uranium hafnium antimonide (U3HfSb5) (space group P63/mcm) by r²SCAN+rVV10 → per-atom electron population of the occupied U(6d) states 2.6, per-atom electron population of the occupied U(5f) states 3.1, U 5f-band center vs. EF (occupied states) -0.85 eV, per-atom electron population of the occupied Hf(5d) states 3.1, Hf 5d-band center vs. EF (occupied states) -2.52 eV, per-atom electron population of the occupied Sb(5s) states 1.5
lanthanum platinum oxide (La4Pt6O19) (space group I23) by r²SCAN → per-atom electron population of the occupied La(5d) states 1.0, La 5d-band center vs. EF (occupied states) -3.46 eV, per-atom electron population of the occupied La(4f) states 0.2, La 4f-band center vs. EF (occupied states) -2.48 eV, per-atom electron population of the occupied Pt(5d) states 7.5, Pt 5d-band center vs. EF (occupied states) -4.16 eV
Au2Sn3 intermetallic (space group C2/m) by r²SCAN → per-atom electron population of the occupied Au(5d) states 9.6, Au 5d-band center vs. EF (occupied states) -5.23 eV, per-atom electron population of the occupied Sn(5s) states 1.7, Sn 5s-band center vs. EF (occupied states) -6.97 eV, per-atom electron population of the occupied Sn(5p) states 2.5, Sn 5p-band center vs. EF (occupied states) -3.34 eV
zirconium palladium bismuth antimonide (Zr3Pd4Bi2Sb2) (space group I-42m) by r²SCAN → per-atom electron population of the occupied Bi(6p) states 3.6, occupied Bi 6p band center relative to the valence band maximum -2.91 eV, per-atom electron population of the occupied Sb(5s) states 1.6, occupied Sb 5s band center relative to the valence band maximum -9.48 eV, per-atom electron population of the occupied Sb(5p) states 3.7, occupied Sb 5p band center relative to the valence band maximum -2.61 eV
F2GeH4N2 (space group C2/m) by r²SCAN+rVV10 → per-atom electron population of the occupied Ge(4s) states 0.7, occupied Ge 4s band center relative to the valence band maximum -8.25 eV, per-atom electron population of the occupied Ge(4p) states 1.1, occupied Ge 4p band center relative to the valence band maximum -4.71 eV, per-atom electron population of the occupied N(2p) states 4.3, occupied N 2p band center relative to the valence band maximum -4.33 eV
CHf3Se3 (space group P21/m) by r²SCAN → per-atom electron population of the occupied Hf(5d) states 2.9, per-atom electron population of the occupied C(2p) states 3.4, C 2p-band center vs. EF (occupied states) -3.93 eV, per-atom electron population of the occupied Se(4p) states 4.5, Se 4p-band center vs. EF (occupied states) -3.66 eV
URu2Al10 intermetallic (space group Cmcm) by r²SCAN → per-atom electron population of the occupied Al(3p) states 2.1, Al 3p-band center vs. EF (occupied states) -3.94 eV
La3Ir4Ga2 (space group C2/m) by r²SCAN → per-atom electron population of the occupied La(5d) states 2.1, La 5d-band center vs. EF (occupied states) -2.58 eV, per-atom electron population of the occupied La(4f) states 0.2, La 4f-band center vs. EF (occupied states) -1.85 eV, per-atom electron population of the occupied Ir(5d) states 8.0, Ir 5d-band center vs. EF (occupied states) -2.49 eV
iron indium zirconium sulfide (FeInZrS3) (space group Cmcm) by r²SCAN → per-atom electron population of the occupied S(3p) states 4.7, S 3p-band center vs. EF (occupied states) -4.23 eV
sodium lithium tantalum sulfide (Na2LiTaS4) (space group P-42m) by r²SCAN+rVV10 → per-atom electron population of the occupied Ta(5d) states 3.7, per-atom electron population of the occupied S(3p) states 4.8, occupied S 3p band center relative to the valence band maximum -1.24 eV
Sc3ZrPd4 intermetallic (space group R-3m) by r²SCAN → per-atom electron population of the occupied Sc(3d) states 1.7, Sc 3d-band center vs. EF (occupied states) -2.44 eV, per-atom electron population of the occupied Zr(4d) states 3.0, Zr 4d-band center vs. EF (occupied states) -2.65 eV, per-atom electron population of the occupied Pd(4d) states 9.3, Pd 4d-band center vs. EF (occupied states) -3.77 eV
yttrium bismuth antimonide (Y8Bi3Sb3) (space group C2) by r²SCAN+rVV10 → per-atom electron population of the occupied Y(4d) states 2.1, Y 4d-band center vs. EF (occupied states) -2.39 eV, per-atom electron population of the occupied Bi(6s) states 1.6, Bi 6s-band center vs. EF (occupied states) -11.54 eV, per-atom electron population of the occupied Bi(6p) states 3.8, Bi 6p-band center vs. EF (occupied states) -3.05 eV
potassium magnesium plutonium oxide (K4MgPu3O12) (space group Im-3m) by r²SCAN+U → per-atom electron population of the occupied O(2p) states 4.6, occupied O 2p band center relative to the valence band maximum -2.77 eV
C3GaNSi3 (space group Pm) by r²SCAN → per-atom electron population of the occupied C(2p) states 3.8, occupied C 2p band center relative to the valence band maximum -3.26 eV, per-atom electron population of the occupied N(2p) states 4.3, occupied N 2p band center relative to the valence band maximum -4.39 eV
lithium molybdenum chloride (Li2MoCl6) (space group R-3) by r²SCAN+U+rVV10 → per-atom electron population of the occupied Mo(4d) states 4.4, per-atom electron population of the occupied Cl(3p) states 5.5, occupied Cl 3p band center relative to the valence band maximum -2.18 eV
rubidium mercury protactinium bromide (RbHg2PaBr6) (space group P21/c) by r²SCAN+rVV10 → per-atom electron population of the occupied Rb(4p) states 6.0, occupied Rb 4p band center relative to the valence band maximum -10.37 eV, per-atom electron population of the occupied Hg(5d) states 10, occupied Hg 5d band center relative to the valence band maximum -4.33 eV, per-atom electron population of the occupied Pa(6d) states 2.6, per-atom electron population of the occupied Pa(5f) states 1.6
zinc indium antimonide (ZnInSb2) (space group I-42d) by r²SCAN+rVV10 → per-atom electron population of the occupied Zn(3d) states 10, Zn 3d-band center vs. EF (occupied states) -6.87 eV, per-atom electron population of the occupied In(5s) states 1.2, In 5s-band center vs. EF (occupied states) -5.57 eV, per-atom electron population of the occupied In(5p) states 1.9, per-atom electron population of the occupied Sb(5s) states 1.7
thallium silver aluminum fluoride (Tl2AgAl3F12) (space group R-3m) by r²SCAN → per-atom electron population of the occupied Al(3p) states 0.5, occupied Al 3p band center relative to the valence band maximum -5.95 eV, per-atom electron population of the occupied F(2p) states 5.7, occupied F 2p band center relative to the valence band maximum -4.41 eV
CaGaBi2 intermetallic (space group P4/nmm) by r²SCAN+rVV10 → per-atom electron population of the occupied Ga(4s) states 1.4, Ga 4s-band center vs. EF (occupied states) -5.81 eV, per-atom electron population of the occupied Ga(4p) states 2.0, per-atom electron population of the occupied Bi(6s) states 1.8, Bi 6s-band center vs. EF (occupied states) -10.93 eV, per-atom electron population of the occupied Bi(6p) states 3.5
Ag2F4MoO2 (space group C2/m) by r²SCAN+rVV10 → per-atom electron population of the occupied Ag(4d) states 9.9, occupied Ag 4d band center relative to the valence band maximum -1.52 eV, per-atom electron population of the occupied Mo(4d) states 3.2, occupied Mo 4d band center relative to the valence band maximum -5.68 eV, per-atom electron population of the occupied O(2p) states 4.8, occupied O 2p band center relative to the valence band maximum -2.94 eV
KO6SbU (space group Ima2) by r²SCAN → per-atom electron population of the occupied K(3p) states 6.0, occupied K 3p band center relative to the valence band maximum -11.80 eV, per-atom electron population of the occupied U(6d) states 1.7, occupied U 6d band center relative to the valence band maximum -3.23 eV, per-atom electron population of the occupied U(5f) states 2.4, occupied U 5f band center relative to the valence band maximum -2.00 eV
PS3Se (space group P21/c) by r²SCAN+rVV10 → per-atom electron population of the occupied P(3p) states 2.9, per-atom electron population of the occupied Se(4p) states 3.9, occupied Se 4p band center relative to the valence band maximum -3.37 eV, per-atom electron population of the occupied S(3p) states 4.4, occupied S 3p band center relative to the valence band maximum -2.92 eV
Cu4O2P4Y3 (space group I4/mmm) by r²SCAN → per-atom electron population of the occupied O(2p) states 4.9, O 2p-band center vs. EF (occupied states) -3.85 eV
dysprosium iron gallium selenide (Dy3FeGaSe7) (space group P63) by r²SCAN → per-atom electron population of the occupied Se(4p) states 4.7, occupied Se 4p band center relative to the valence band maximum -3.01 eV